| Formula | Space group | Functional | V/N [A^3/atom] |
|---|---|---|---|
| Rh₃Sn | I4/mmm, #139 | r2SCAN | 15.1 |